First-principles data

| Compound | Case | Method | Remark | Average energy change of the reaction per molecule [eV] |
|---|---|---|---|---|
| bare TiN(100) | full inhibitor layer of acetone (bound by acetone → C3H5O* + ½ H2), 1.78 nm² cell, 3.4 molecules per nm² | optB88-vdW//r²SCAN+rVV10 | r2SCAN+rVV10 missed its lab check on layers' densities and losses | -1.32 |
| amorphous HfO2 with 6.7×10¹⁴ OH/cm² | full inhibitor layer of 1-octanethiol (bound by OctSH + OH* → C8H17S* + H2O), supercell area 1.19 nm², surface density 4.2 molecules per nm² | optB88-vdW//r²SCAN+rVV10 | r2SCAN+rVV10 missed its lab check on layers' densities and losses; one patch of a glass that a learned potential made; the full layer is unfavourable at 200 °C and 100 Pa | -0.43 |